DFT results

[HISS] substitutional N on an O site near the amorphous HfO2/amorphous In2O3 interface, distance from interface 1 into the amorphous In2O3: 0.6 Å (remark: one site in one model; the glass itself may hold the carrier; includes a wider rearrangement of the stack; a lower state of another sort isn't counted; the same calculation in HSE06 missed its lab check): Et − Ev (+5/+2), a-In2O3 = 2.61 eV